First-principles data

the reaction Ru(CH2C(CH)CH2)(CO)3* → Ru(CO)3* + CH2C(CH)CH2* on Ru(0001) precovered with 12.6 O per nm² (lateral cell area: 1.59 nm²) was studied in optB88-vdW//rev-vdW-DF2 (remark: the same calculation in rev-vdW-DF2 missed its lab check on clean surfaces' barriers; the barrier may be too high, as the path starts above the reactants' lowest state; it binds differently on the clean surface; the clean surface's cell may differ in width; the clean surface's value is doubtful), where its energy of the transition state less that on the clean surface, both relative to the gas equals 4.66 eV.